At the PW91 level, a neutral vacant Cu site in tetragonal CuRh2S4 (I41/amd) (28-atom cell, μi = μi(pure element)) (remark: doubtful: it includes the strain energy of another functional's geometry) shows a formation energy E_f of 1.26 eV.